DFT results

[HSE06] Ga₃AsS₃ in Pc: calculated least direct gap = 2.65 eV
[r²SCAN] HoScB₄ in Immm (remark: 4f moments left out): net magnetic moment = 0.00 μB/atom